Computed values

We ran r²SCAN+rVV10 on MnInGaS4 (space group #160) and found that its electrons per atom (filled shells, Mn 3d) is 5.3, its band centre from the Fermi level (filled shells, Mn 3d) is -2.72 eV, its electrons per atom (filled shells, In 5s) is 0.9, its band centre from the Fermi level (filled shells, In 5s) is -7.99 eV, its electrons per atom (filled shells, In 5p) is 1.5 and its electrons per atom (filled shells, Ga 4s) is 1.0. We ran r²SCAN+U on CaMn4O8 (space group #166) and found that its electrons per atom (filled shells, Mn 3d) is 4.9, its band centre from the Fermi level (filled shells, Mn 3d) is -5.19 eV, its electrons per atom (filled shells, O 2p) is 5.0 and its band centre from the Fermi level (filled shells, O 2p) is -4.87 eV. We ran r²SCAN+U on babingtonite (Ca2Fe2Si5O14(OH)) and found that its electrons per atom (filled shells, Fe 3d) is 5.9, its band centre from the valence band top (filled shells, Fe 3d) is -5.32 eV, its electrons per atom (filled shells, H 1s) is 0.3, its band centre from the valence band top (filled shells, H 1s) is -8.94 eV, its electrons per atom (filled shells, Si 3p) is 0.9 and its band centre from the valence band top (filled shells, Si 3p) is -6.62 eV. When Cs3Sb2I6Cl3 (space group P-3m1) is calculated with r²SCAN+rVV10, the electrons per atom (filled shells, Cs 5p) is 6.0, the band centre from the valence band top (filled shells, Cs 5p) is -7.84 eV, the electrons per atom (filled shells, Sb 5s) is 1.9, the band centre from the valence band top (filled shells, Sb 5s) is -8.18 eV, the electrons per atom (filled shells, Sb 5p) is 2.3 and the electrons per atom (filled shells, I 5p) is 5.4. We ran r2SCAN on Mg12Pd5Ga2 (space group #12) and found that its electrons per atom (filled shells, Pd 4d) is 9.6, its band centre from the Fermi level (filled shells, Pd 4d) is -3.20 eV, its electrons per atom (filled shells, Ga 4s) is 1.6, its band centre from the Fermi level (filled shells, Ga 4s) is -6.47 eV, its electrons per atom (filled shells, Ga 4p) is 3.5 and its band centre from the Fermi level (filled shells, Ga 4p) is -2.59 eV. When Y8Si3AsTe3 (space group #166) is calculated with r²SCAN+rVV10, the electrons per atom (filled shells, Y 4d) is 2.0, the electrons per atom (filled shells, Si 3p) is 3.3, the band centre from the Fermi level (filled shells, Si 3p) is -1.70 eV, the electrons per atom (filled shells, As 4s) is 1.5, the band centre from the Fermi level (filled shells, As 4s) is -10.91 eV and the electrons per atom (filled shells, As 4p) is 4.0. When LaYZn2In2 (space group #164) is calculated with r2SCAN, the electrons per atom (filled shells, La 5d) is 2.3, the band centre from the Fermi level (filled shells, La 5d) is -1.62 eV, the electrons per atom (filled shells, La 4f) is 0.1, the band centre from the Fermi level (filled shells, La 4f) is -1.28 eV, the electrons per atom (filled shells, Y 4d) is 2.3 and the band centre from the Fermi level (filled shells, Y 4d) is -2.11 eV. When K2MgMo2O8·2H2O (space group #2) is calculated with r2SCAN, the electrons per atom (filled shells, H 1s) is 0.3 and the band centre from the valence band top (filled shells, H 1s) is -6.35 eV. We ran r2SCAN on Y2Rh5SnB2 (space group #127) and found that its electrons per atom (filled shells, Sn 5p) is 2.7, its band centre from the Fermi level (filled shells, Sn 5p) is -3.78 eV, its electrons per atom (filled shells, B 2p) is 2.4 and its band centre from the Fermi level (filled shells, B 2p) is -4.18 eV. We ran r2SCAN on Sr2Ag4AlSn3 (space group #115) and found that its electrons per atom (filled shells, Ag 4d) is 9.8, its band centre from the Fermi level (filled shells, Ag 4d) is -5.18 eV, its electrons per atom (filled shells, Al 3p) is 2.4, its band centre from the Fermi level (filled shells, Al 3p) is -2.67 eV, its electrons per atom (filled shells, Sn 5s) is 1.6 and its band centre from the Fermi level (filled shells, Sn 5s) is -7.42 eV. We ran r²SCAN+rVV10 on Tl4Y3NpS8 (space group #166) and found that its electrons per atom (filled shells, Tl 6s) is 1.9, its band centre from the valence band top (filled shells, Tl 6s) is -5.04 eV, its electrons per atom (filled shells, Tl 6p) is 0.9, its electrons per atom (filled shells, Y 4d) is 1.7, its electrons per atom (filled shells, Np 6d) is 2.0 and its electrons per atom (filled shells, Np 5f) is 4.2. When ordered ZnTe0.75Se0.25 (space group #215) is calculated with r²SCAN+rVV10, the electrons per atom (filled shells, Zn 3d) is 10, the band centre from the valence band top (filled shells, Zn 3d) is -6.86 eV, the electrons per atom (filled shells, Te 5s) is 1.9, the band centre from the valence band top (filled shells, Te 5s) is -11.15 eV, the electrons per atom (filled shells, Te 5p) is 5.1 and the band centre from the valence band top (filled shells, Te 5p) is -2.41 eV. We ran r2SCAN on La2In3Sn3 (space group #47) and found that its electrons per atom (filled shells, La 5d) is 2.4, its band centre from the Fermi level (filled shells, La 5d) is -2.47 eV, its electrons per atom (filled shells, La 4f) is 0.2, its band centre from the Fermi level (filled shells, La 4f) is -1.12 eV, its electrons per atom (filled shells, In 5s) is 1.2 and its band centre from the Fermi level (filled shells, In 5s) is -5.07 eV. We ran r²SCAN+rVV10 on RbGaSn2F8 (space group #2) and found that its electrons per atom (filled shells, Rb 4p) is 6.0, its band centre from the valence band top (filled shells, Rb 4p) is -9.21 eV, its electrons per atom (filled shells, Ga 4s) is 0.4, its band centre from the valence band top (filled shells, Ga 4s) is -7.62 eV, its electrons per atom (filled shells, Ga 4p) is 0.6 and its band centre from the valence band top (filled shells, Ga 4p) is -5.55 eV. We ran r2SCAN on K2SnSi3O9 (space group #146) and found that its electrons per atom (filled shells, Si 3p) is 0.9, its band centre from the valence band top (filled shells, Si 3p) is -4.06 eV, its electrons per atom (filled shells, O 2p) is 5.2 and its band centre from the valence band top (filled shells, O 2p) is -2.27 eV. We ran r2SCAN on PbBi2O6 (space group #136) and found that its electrons per atom (filled shells, Pb 6s) is 1.0, its band centre from the Fermi level (filled shells, Pb 6s) is -8.09 eV, its electrons per atom (filled shells, Pb 6p) is 0.9, its band centre from the Fermi level (filled shells, Pb 6p) is -4.61 eV, its electrons per atom (filled shells, Bi 6s) is 1.4 and its band centre from the Fermi level (filled shells, Bi 6s) is -9.25 eV. When SrCaMg2Sn2 (space group P-3m1) is calculated with r2SCAN, the electrons per atom (filled shells, Sn 5s) is 1.7, the band centre from the Fermi level (filled shells, Sn 5s) is -7.56 eV, the electrons per atom (filled shells, Sn 5p) is 4.5 and the band centre from the Fermi level (filled shells, Sn 5p) is -2.07 eV. We ran r2SCAN on CaPdGa2Al4 (space group #123) and found that its electrons per atom (filled shells, Al 3p) is 2.1 and its band centre from the Fermi level (filled shells, Al 3p) is -3.71 eV. When Sr2MgIn2 (space group C2/m) is calculated with r2SCAN, the electrons per atom (filled shells, In 5s) is 1.5, the band centre from the Fermi level (filled shells, In 5s) is -5.26 eV, the electrons per atom (filled shells, In 5p) is 3.2 and the band centre from the Fermi level (filled shells, In 5p) is -1.29 eV. We ran r²SCAN+rVV10 on K3LiPa3Se8 (space group #166) and found that its electrons per atom (filled shells, K 3p) is 6.0, its band centre from the valence band top (filled shells, K 3p) is -14.76 eV, its electrons per atom (filled shells, Pa 6d) is 2.4, its electrons per atom (filled shells, Pa 5f) is 1.8, its band centre from the valence band top (filled shells, Pa 5f) is -1.06 eV and its electrons per atom (filled shells, Se 4p) is 4.6. When La6Ag2O (space group #14) is calculated with r2SCAN, the electrons per atom (filled shells, O 2p) is 4.7 and the band centre from the Fermi level (filled shells, O 2p) is -5.12 eV. When C10H11ClCuN4O (space group P-1) is calculated with r²SCAN+rVV10, the electrons per atom (filled shells, N 2p) is 3.4, the band centre from the valence band top (filled shells, N 2p) is -4.83 eV, the electrons per atom (filled shells, H 1s) is 0.7, the band centre from the valence band top (filled shells, H 1s) is -6.10 eV, the electrons per atom (filled shells, Cl 3p) is 5.6 and the band centre from the valence band top (filled shells, Cl 3p) is -2.01 eV. When CoPTe (space group #29) is calculated with r2SCAN, the electrons per atom (filled shells, Te 5p) is 4.0 and the band centre from the valence band top (filled shells, Te 5p) is -3.85 eV. When Tl3InCl6 (space group P42/m) is calculated with r²SCAN+rVV10, the electrons per atom (filled shells, Cl 3p) is 5.4 and the band centre from the valence band top (filled shells, Cl 3p) is -1.59 eV. When FrRb2Au3Sb2 (space group #166) is calculated with r²SCAN+rVV10, the electrons per atom (filled shells, Rb 4p) is 6.0, the band centre from the valence band top (filled shells, Rb 4p) is -11.84 eV, the electrons per atom (filled shells, Au 5d) is 9.8, the band centre from the valence band top (filled shells, Au 5d) is -3.51 eV, the electrons per atom (filled shells, Sb 5s) is 1.7 and the band centre from the valence band top (filled shells, Sb 5s) is -8.60 eV. We ran r²SCAN+U on K2VF6 (space group #12) and found that its electrons per atom (filled shells, K 3p) is 6.0, its band centre from the valence band top (filled shells, K 3p) is -11.83 eV, its electrons per atom (filled shells, V 3d) is 2.7, its band centre from the valence band top (filled shells, V 3d) is -4.27 eV, its electrons per atom (filled shells, F 2p) is 5.6 and its band centre from the valence band top (filled shells, F 2p) is -4.09 eV. When Ag5BiS5 (space group #12) is calculated with r2SCAN, the electrons per atom (filled shells, Ag 4d) is 9.8, the band centre from the Fermi level (filled shells, Ag 4d) is -3.81 eV, the electrons per atom (filled shells, Bi 6s) is 1.9, the band centre from the Fermi level (filled shells, Bi 6s) is -10.57 eV, the electrons per atom (filled shells, Bi 6p) is 2.2 and the electrons per atom (filled shells, S 3p) is 4.8. We ran r2SCAN on Ba8PdAg2 (space group C2/m) and found that its electrons per atom (filled shells, Ba 5p) is 6.0, its band centre from the Fermi level (filled shells, Ba 5p) is -14.68 eV, its electrons per atom (filled shells, Pd 4d) is 9.7, its band centre from the Fermi level (filled shells, Pd 4d) is -3.13 eV, its electrons per atom (filled shells, Ag 4d) is 9.9 and its band centre from the Fermi level (filled shells, Ag 4d) is -5.05 eV. We ran r2SCAN on GdCo2B2C (space group #139) and found that its electrons per atom (filled shells, Gd 5d) is 2.0, its band centre from the Fermi level (filled shells, Gd 5d) is -3.70 eV, its electrons per atom (filled shells, Gd 4f) is 7.1, its band centre from the Fermi level (filled shells, Gd 4f) is -4.45 eV, its electrons per atom (filled shells, Co 3d) is 7.8 and its band centre from the Fermi level (filled shells, Co 3d) is -2.06 eV. When YScS2 (space group R-3m) is calculated with r2SCAN, the electrons per atom (filled shells, Y 4d) is 2.2, the electrons per atom (filled shells, Sc 3d) is 2.0, the band centre from the Fermi level (filled shells, Sc 3d) is -3.48 eV, the electrons per atom (filled shells, S 3p) is 4.7 and the band centre from the Fermi level (filled shells, S 3p) is -5.62 eV. When Sr2AgIn3 (space group #8) is calculated with r2SCAN, the electrons per atom (filled shells, Ag 4d) is 9.8, the band centre from the Fermi level (filled shells, Ag 4d) is -4.85 eV, the electrons per atom (filled shells, In 5s) is 1.3, the band centre from the Fermi level (filled shells, In 5s) is -5.58 eV, the electrons per atom (filled shells, In 5p) is 2.6 and the band centre from the Fermi level (filled shells, In 5p) is -2.08 eV. When YTi2Al5 (space group #139) is calculated with r2SCAN, the electrons per atom (filled shells, Y 4d) is 2.7, the band centre from the Fermi level (filled shells, Y 4d) is -2.22 eV, the electrons per atom (filled shells, Ti 3d) is 3.0, the band centre from the Fermi level (filled shells, Ti 3d) is -1.40 eV, the electrons per atom (filled shells, Al 3p) is 2.2 and the band centre from the Fermi level (filled shells, Al 3p) is -2.91 eV.